{"formula": "(100)-oriented tetragonal InGaTe5 surface", "sg": "I-4, no. 82", "case": "15.9-Å-thick slab", "xc": "PET-MAD-S 1.6 (machine-learned potential)", "E_surf [J m⁻²]": 0.20}
{"formula": "(100)-oriented rutile germania surface", "case": "6.6-Å-thick slab", "xc": "rigid-ion Morse (force field)", "E_surf [J m⁻²]": 2.10}
{"formula": "(001)-oriented Ruddlesden-Popper Ba2ZrO4 surface", "case": "20.2-Å-thick slab", "xc": "LDA", "remark": "doubtful: it includes the strain energy of another functional's geometry", "E_surf [J m⁻²]": 0.68}
{"formula": "(11-20)-oriented trigonal ordered GaP0.5Sb0.5 surface", "sg": "P3m1, no. 156", "case": "6.1-Å-thick slab", "xc": "r2SCAN", "E_surf [J m⁻²]": 0.53}
{"formula": "(100)-oriented tetragonal CuBiOTe surface", "sg": "P4/nmm, no. 129", "case": "4.0-Å-thick slab", "xc": "PBEsol", "E_surf [J m⁻²]": 0.39}
{"formula": "(010)-oriented orthorhombic GeSi4C surface", "sg": "Imm2, no. 44", "case": "5.5-Å-thick slab", "xc": "revPBE", "remark": "doubtful: it includes the strain energy of another functional's geometry", "E_surf [J m⁻²]": 1.30}
{"formula": "Ta3N5", "sg": "Cmcm", "case": "(001) surface, 10.2 Å film", "xc": "MACE-MPA-0 (machine-learned potential)", "E_surf [J m⁻²]": 1.72}
{"formula": "SnF2", "sg": "P41212", "case": "(001) surface, 10.7 Å film", "xc": "RPBE", "remark": "doubtful: it includes the strain energy of another functional's geometry", "E_surf [J m⁻²]": 0.09}
{"formula": "(110)-oriented chalcopyrite copper indium telluride surface", "case": "6.7-Å-thick slab", "xc": "r2SCAN", "E_surf [J m⁻²]": 0.34}
{"formula": "(110)-oriented zinc-blende indium(III) phosphide surface", "sg": "F-43m, no. 216", "case": "4.2-Å-thick slab", "observed": "surface energy 0.86 J/m² ((110) face, fracture surface energy)", "xc": "PET-OMAD-S (machine-learned potential)", "E_surf [J m⁻²]": 0.59}
{"formula": "zinc-blende GaP", "sg": "F-43m", "case": "(110) surface, 7.8 Å film", "observed": "surface energy 1.5 J/m² (single crystal, (110) face, indentation bend fracture)", "xc": "r2SCAN", "remark": "doubtful: it includes the strain energy of another functional's geometry", "E_surf [J m⁻²]": 0.90}
{"formula": "(11-20)-oriented trigonal ordered W0.5Mo0.5N surface", "sg": "P3m1, no. 156", "case": "4.2-Å-thick slab", "xc": "r2SCAN", "remark": "doubtful: it includes the strain energy of another functional's geometry", "E_surf [J m⁻²]": 2.63}
{"formula": "(010)-oriented orthorhombic Hf4CN surface", "sg": "Cmmm, no. 65", "case": "15.2-Å-thick slab", "xc": "PBE", "E_surf [J m⁻²]": 2.10}
{"formula": "(110)-oriented monoclinic niobium diarsenide surface", "sg": "C2/m, no. 12", "case": "12.4-Å-thick slab", "xc": "PBEsol", "E_surf [J m⁻²]": 1.53}
{"formula": "(010)-oriented monoclinic Pb6SeS5 surface", "sg": "C2/m, no. 12", "case": "6.4-Å-thick slab", "xc": "optB88-vdW", "remark": "doubtful: it includes the strain energy of another functional's geometry", "E_surf [J m⁻²]": 0.73}
{"formula": "(001)-oriented monoclinic ordered Ge0.5Si0.5O2 surface", "sg": "P21/c, no. 14", "case": "9.4-Å-thick slab", "xc": "PW91", "remark": "doubtful: it includes the strain energy of another functional's geometry", "E_surf [J m⁻²]": 1.60}
{"formula": "MnFeTe2", "sg": "P-3m1", "case": "(10-10) surface, 10.6 Å film", "xc": "PBEsol", "E_surf [J m⁻²]": 0.76}
{"formula": "(010)-oriented orthorhombic FeCoNi surface", "sg": "Imm2, no. 44", "case": "7.0-Å-thick slab", "xc": "SevenNet-0 (machine-learned potential)", "E_surf [J m⁻²]": 2.13}
{"formula": "(010)-oriented orthorhombic zinc germanium nitride surface", "case": "9.6-Å-thick slab", "xc": "LDA", "remark": "doubtful: it includes the strain energy of another functional's geometry", "E_surf [J m⁻²]": 2.13}
{"formula": "(101)-oriented tetragonal cadmium indium selenide surface", "sg": "I-42m, no. 121", "case": "5.2-Å-thick slab", "xc": "PBE+D3", "remark": "doubtful: it includes the strain energy of another functional's geometry", "E_surf [J m⁻²]": 0.51}
{"formula": "(10-10)-oriented rhombohedral ZrVC2 surface", "sg": "R-3m, no. 166", "case": "3.6-Å-thick slab", "xc": "r2SCAN", "remark": "doubtful: it includes the strain energy of another functional's geometry", "E_surf [J m⁻²]": 2.65}
{"formula": "(110)-oriented fluorite cadmium(II) fluoride surface", "sg": "Fm-3m, no. 225", "case": "11.2-Å-thick slab", "xc": "WC", "remark": "doubtful: it includes the strain energy of another functional's geometry", "E_surf [J m⁻²]": 0.51}
{"formula": "(11-20)-oriented w-boron nitride surface", "case": "12.8-Å-thick slab", "xc": "SCAN", "remark": "doubtful: it includes the strain energy of another functional's geometry", "E_surf [J m⁻²]": 2.41}
{"formula": "(11-20)-oriented rhombohedral TaNbCN surface", "sg": "R3m, no. 160", "case": "4.7-Å-thick slab", "xc": "PBE", "remark": "doubtful: it includes the strain energy of another functional's geometry", "E_surf [J m⁻²]": 2.86}
{"formula": "(010)-oriented orthorhombic ordered RuP0.5As0.5 surface", "sg": "Pmn21, no. 31", "case": "5.6-Å-thick slab", "xc": "PW91", "remark": "doubtful: it includes the strain energy of another functional's geometry", "E_surf [J m⁻²]": 1.71}
{"formula": "CdZn4Se5", "sg": "I-4m2", "case": "(100) surface, 6.2 Å film", "xc": "MACE-MPA-0+D3(BJ) (machine-learned potential)", "E_surf [J m⁻²]": 0.55}
{"formula": "rhombohedral Al4C3", "sg": "R-3m", "case": "(10-11) surface, 8.7 Å film", "xc": "SevenNet-0+D3(BJ) (machine-learned potential)", "E_surf [J m⁻²]": 1.88}
{"formula": "(10-10)-oriented wurtzite aluminum nitride surface", "sg": "P63mc, no. 186", "case": "16.2-Å-thick slab", "xc": "MEAM (force field)", "E_surf [J m⁻²]": 1.61}
{"formula": "(10-10)-oriented wurtzite cadmium selenide surface", "case": "14.9-Å-thick slab", "xc": "PBE", "remark": "doubtful: it includes the strain energy of another functional's geometry", "E_surf [J m⁻²]": 0.23}
{"formula": "(001)-oriented cubic magnesia surface", "sg": "Fm-3m, no. 225", "case": "12.6-Å-thick slab", "observed": "surface energy 1.2 J/m² (rock-salt, (001) face)", "xc": "PW91", "E_surf [J m⁻²]": 0.91}
{"formula": "(100)-oriented orthorhombic ordered Zr0.5Ti0.5O2 surface", "sg": "Pmma, no. 51", "case": "9.7-Å-thick slab", "xc": "MACE-MPA-0 (machine-learned potential)", "E_surf [J m⁻²]": 0.70}
{"formula": "(110)-oriented monoclinic Na2CoFeF6 surface", "sg": "C2/m, no. 12", "case": "8.9-Å-thick slab", "xc": "PET-OMat-S (machine-learned potential)", "E_surf [J m⁻²]": 0.62}